Calculated properties

1. freestanding Hf0.5Zr0.5O2 membrane with (100) faces and 6 cation layers, derived from the monoclinic P21/c polymorph, alternating Hf/Zr atomic layers, clean surfaces: HSE06 on r2SCAN+rVV10 geometries (remark: not checked against measurements; the k-mesh can miss a band edge) mean IE of the two faces 8.25 eV, mean electron affinity of the two faces 3.20 eV, calculated band gap Eg (counting any surface states) 5.05 eV
2. zinc-blende GaAs, O(As)-N(As) pair, charge +1, atom: O with 3 Ga at 2.01 to 2.02 Å, part of the defect: HSE06 ΔSCF on r2SCAN geometries (remark: such values missed their lab check; one k-point can split like atoms by about 0.3 eV) ΔEB(O 1s) relative to O_As (q = +1) -0.04 eV
3. the reaction MoO* → Mo* + O* on Mo(110): r2SCAN+rVV10//rev-vdW-DF2 (remark: this method puts whole depositions too far uphill) ΔE of reaction with adsorbates at infinite separation -0.45 eV
4. amorphous In-Zn mixed oxide with a molar In-to-Zn ratio of 1:3, O atom (bonded to 1 In and 2 Zn; to 1 In and 3 Zn without the defect; 3.06 Å from the defect) at an O vacancy holding two H (charge +2; as one H on metal and a hydroxyl; the missing O was bonded to 3 In and 1 Zn; nearest metals Zn at 2.1 Å, In at 2.1 Å, In at 2.2 Å, In at 2.7 Å and Zn at 2.8 Å): HSE06 on r2SCAN geometries (remark: such values missed their lab check; a learned potential made the glass) C_Q(¹⁷O) 4.72 MHz
5. CaAuIn [Pnma], r2SCAN structure, axes b < a < c: HSE06 + Boltzmann transport with a constant mean free path (remark: not checked against measurements) transverse ordinary magnetoresistance Δρ/ρ0 (three-axis mean, B × mean free path = 100 T·nm) 2.5 %, transverse ordinary magnetoresistance Δρ/ρ0 (three-axis mean, B × mean free path = 1000 T·nm) 51 %, longitudinal orbital MR (three-axis average, field × mean free path = 100 T nm) 1.1 %, longitudinal orbital MR (three-axis average, field × mean free path = 1000 T nm) 18 %
6. amorphous InGaZnO4 (cooled at 270 K/ps), Zn atom (bonded to 4 O at 2.00 to 2.10 Å), defect-free, quenched sample 5: r2SCAN with semicore states (remark: such values missed their lab check; a learned potential made the glass) C_Q (e²qQ/h) of ⁶⁷Zn 15.6 MHz
7. Pt7Cu [Fm-3m]: r²SCAN (remark: not checked against measurements) area fraction of open FS sheets 92 %, contribution of closed hole sheets to the total Fermi surface area 6 %
8. baddeleyite-type HfO2, H(i)-Al(Hf) pair, charge +1, spin 1/2, about C1 symmetry, nucleus: O with 1 Al at 1.99 Å and 3 Hf at 2.21 to 2.61 Å, 2.47 Å from the atom with the most spin: PBEsol on HSE06 geometries (remark: a lower, rearranged state exists) ¹⁷O Fermi contact term -14.1 MHz, ¹⁷O anisotropic hfi parameter (A∥ − a)/2 -21.3 MHz, nuclear quadrupole coupling constant of ¹⁷O -2.15 MHz, ∫(ρ↑ − ρ↓) dV over the atom's Voronoi cell 0.139 electrons
9. the reaction CCHCH2CCCH2CH2CO* + O* → CCHCHCCCH2CH2CO* + OH* on Ru(0001): rev-vdW-DF2 (remark: not checked against measurements) ΔE of reaction with adsorbates at infinite separation 0.52 eV
10. diamond cubic Si [Fd-3m, no. 227], Os(i) center, most favourable atomic arrangement for each defect charge: DD-r2SCAN relaxation volume in charge state 0 1.1 Å³, rate of change of formation energy with (001) in-plane biaxial tensile strain at charge 0 -9 meV/%, strain derivative of the defect formation energy under uniaxial tension along [110], charge state 0 -4 meV/%
11. supported Ru_5 on the bare CoSi2(111) surface terminated by the Si-Co-Si trilayer, no reaction with the surface: r2SCAN+rVV10 (remark: this method missed its lab check; the flat form isn't level) energy of the heaped or upright form less the flat-lying form 4.05 eV
12. AlMe2(OiPr) adsorbed on bare α-quartz SiO2(0001), closed by siloxane bridges, coverage 0.70 × 10¹⁴ cm⁻², molecular state: r2SCAN+rVV10 (remark: not checked against measurements; counts from the monomer, though the vapour can be largely dimers) E_ads (negative for stable adsorption) -1.07 eV
13. Ni(Me-amd)2 adsorbed on Ni-terminated δ-Ni2Si(100) (axes b < a < c), Me-amd: N,N'-dimethylacetamidinate: rev-vdW-DF2 adsorption zero-point energy difference, adsorbed minus free state 0.08 eV, Bader charge on the adsorbate (net) -0.57 e, adsorbate-induced work function change, one adsorbate per 1.57 nm² -1.47 eV, highest unscaled harmonic adsorbate frequency ω_max 3075 cm^-1
14. amorphous In-Zn oxide (In:Zn = 1:2), In atom (bonded to 6 O; 3.66 Å from the defect) at an O vacancy (charge +2; the missing O was bonded to 1 In and 3 Zn; nearest metals Zn at 2.0 Å, Zn at 2.2 Å, In at 2.4 Å, Zn at 2.7 Å and Zn at 3.3 Å): HSE06 on r2SCAN geometries (remark: such values missed their lab check, which had only other elements; a learned potential made the glass; includes a lasting rearrangement of the glass) quadrupole coupling constant C_Q of ¹¹⁵In 152 MHz
15. HfSiO4 [I41/amd, no. 141], V(O)-V(Hf) pair, charge -3, spin 1/2, about Cs symmetry, nucleus: O with 1 Si at 1.60 Å and 1 Hf at 1.97 Å, 4.0 Å from the atom with the most spin: HSE06 ¹⁷O HFC principal value Aii (lowest in magnitude) -0.84 MHz, intermediate-magnitude principal value of the ¹⁷O hyperfine tensor -1.18 MHz, ¹⁷O A-tensor eigenvalue of largest magnitude -5.33 MHz, A_iso^core(¹⁷O) 1.12 MHz
16. layered hexagonal ZnO doped with 50 cat% Be, held flat, no applied stress, one SQS realization with cell contents Zn24Be24O48: r2SCAN+rVV10 (remark: the same calculation in HSE06 missed its lab check) calculated band gap Eg (counting any defect levels) 2.94 eV
17. amorphous oxide with a metal composition of In:Ga:Zn = 2:1:1, In atom (bonded to 5 O at 2.08 to 2.24 Å), quenched structure 4, no defects: r²SCAN (remark: such values missed their lab check, which had only other elements; a learned potential made the glass) quadrupole coupling constant C_Q of ¹¹⁵In 356 MHz, EFG tensor asymmetry 0.68
18. anatase TiO2 supercell of 16 formula units with 2 Ti replaced by Er and 1 O vacancy, minimum-energy configuration among those examined, symmetry P1, at zero applied stress, ideal anatase axes ordered a ≤ b: r2SCAN+rVV10 (remark: not checked against measurements; the anatase cell is probably only metastable; functionals disagree on whether it's polar; includes local shifts around the defects) average polar displacement of Ti along a 0.014 Å, site-averaged Ti polar displacement δb 0.006 Å, average polar displacement of Ti along c 0.008 Å
19. Ga2O3 (amorphous), Ga atom (bonded to 5 O; to 6 O without the defect; 3.34 Å from the defect) at interstitial H (charge +1; as a hydroxyl; nearest metals Ga at 2.4 Å, Ga at 2.5 Å, Ga at 2.8 Å, Ga at 3.3 Å and Ga at 3.3 Å): r²SCAN (remark: such values missed their lab check; a learned potential made the glass; includes a lasting rearrangement of the glass) NQCC C_Q for Ga-71 20.4 MHz, EFG tensor asymmetry 0.70
20. amorphous In-Ga mixed oxide with a molar In-to-Ga ratio of 2:1, O atom (bonded to 2 In and 1 Ga; 2.49 Å from the defect) at interstitial H (charge +1; as a hydroxyl; nearest metals Ga at 2.4 Å, In at 2.7 Å, Ga at 2.8 Å, Ga at 3.0 Å and In at 3.2 Å): LAK on r2SCAN geometries (remark: such values missed their lab check; a learned potential made the glass) C_Q(¹⁷O) 5.56 MHz
21. the gas-phase dissociative electron attachment e⁻ + TiCl(NMe2)2 → TiCl(NMe2) + NMe2⁻: B2GP-PLYP-D3(BJ)//ωB97X-D3(BJ) (remark: not checked against measurements) reaction threshold energy from thermochemistry at 0 K 3.16 eV
22. CuAu-I AlGaAs2, Ba(Ga) center, ordered alloy: r2SCAN with HSE06 band edges (remark: such peaks were too low in GaN; this method missed its lab check on levels) Eem (radiative e⁻ capture, initial charge 0) 0.86 eV
23. a single Au adatom on bare β-Si3N4(0001), unreacted with the surface: PBEsol (remark: the same calculation in r2SCAN+rVV10 missed its lab check; the surface is metastable, as it has a lower form) atomic binding energy to the surface, referenced to the atom in vacuum (positive if bound) 2.68 eV
24. gas-phase ligand exchange InCp + AlCl3 → InCl + AlCpCl2: collision-limit rate theory on ωB97M-V//ωB97X-D3(BJ) (remark: not checked against measurements; no saddle was found, and the real rate may be far lower; one step's saddle wasn't found in DFT) log₁₀ of the upper-bound fraction of reactive collisions at 100 °C (infinite-pressure limit) -2.4, log₁₀ of the upper-bound fraction of reactive collisions at 200 °C (infinite-pressure limit) -1.8, log₁₀ of the upper-bound fraction of reactive collisions at 300 °C (infinite-pressure limit) -1.4, log₁₀ of the upper-bound fraction of reactive collisions at 400 °C (infinite-pressure limit) -1.2
25. C2F4 adsorbate on the clean (111) surface of copper, coverage 1.14 × 10¹⁴ cm⁻², molecular state: r2SCAN+rVV10 (remark: this method missed its lab check) E_ads (negative for stable adsorption) -0.61 eV
26. clean AlN(10-10) surface, surface Al atom (bonded to 3 N, and to Cl of the adsorbate; 0.1 Å above the adsorbate-free surface's top heavy atom) beside reacted SiMe3Cl (split into C3H9Si (on Al and N) and Cl (on Al)), at a coverage of 1.08/nm²: r2SCAN ΔSCF on r2SCAN+rVV10 geometries (remark: its lab check passed, but had no case like this; its calibration, in a metal, may not carry over; other products may be lower) aluminum 2p3/2 ionisation energy referred to the adsorbate-free surface's vacuum level after calibration against a single measured line 78.60 eV
27. B1-phase AlN with Sc occupying 16.7% of cation sites, no applied stress, one SQS realization with cell contents Al40Sc8N48: PBEsol (remark: the same calculation in r2SCAN+rVV10 missed its lab check) E − Ewz 108.7 meV per formula unit
28. dissociation of an isolated MoSF molecule into MoF and S⁻ upon capture of a free electron: r2SCAN-D4//ωB97X-D3(BJ) (remark: not checked against measurements) reaction threshold energy from thermochemistry at 0 K 2.54 eV
29. gaseous InH(OH)2, name: hydridodihydroxoindium: ωB97X-D3(BJ) distance between the central In atom and a coordinating H atom 1.688 Å, shortest In–O bond length (central atom to ligand) 1.973 Å, center-to-ligand d_max(In–O) 1.984 Å, θ_min(H–In–O) 125 degrees, max. bond angle H-In-O 128 degrees, θ(O–In–O) 107 degrees
30. tungsten carbide WC [P-6m2, no. 187], freestanding 2.98-nm-thick (0001)-oriented thin film, conduction along [11-20] at 300 K, 21 layers of atoms, each face ending in tungsten: PBEsol on rescaled r2SCAN geometries (remark: not checked against measurements) width-normalised ballistic conductance for a chemical potential shift of -0.2 eV 16.5 G₀/nm, width-normalised ballistic conductance for a chemical potential shift of -0.1 eV 15.2 G₀/nm, width-normalised ballistic conductance for a chemical potential shift of +0.1 eV 11.5 G₀/nm, width-normalised ballistic conductance for a chemical potential shift of +0.2 eV 10.3 G₀/nm
31. 2H-WSe2, V(Se)-Cl(Se) pair, 2H structure, lattice parameters fixed at measured values, net charge +1: r²SCAN (remark: such values missed their lab check, which had only other elements) initial-state chemical shift of the W 4f binding energy with respect to the defect-free host, averaged over 3 atoms located 1.8 Å from the center of the defect 0.72 eV, initial-state chemical shift of the Se 3d binding energy with respect to the defect-free host, averaged over 12 atoms located 3.6 Å from the center of the defect 0.48 eV
32. amorphous oxide with a metal composition of In:Ga:Zn = 3:2:1, Zn atom (bonded to 4 O; 3.81 Å from the defect) at an O vacancy holding two H (charge 0; as two H on metals; the missing O was bonded to 2 In and 1 Zn; nearest metals In at 2.0 Å, Zn at 2.3 Å, In at 2.4 Å, Ga at 2.8 Å and Ga at 3.4 Å): LAK on r2SCAN geometries (remark: such values missed their lab check; a learned potential made the glass) C_Q (e²qQ/h) of ⁶⁷Zn 33.9 MHz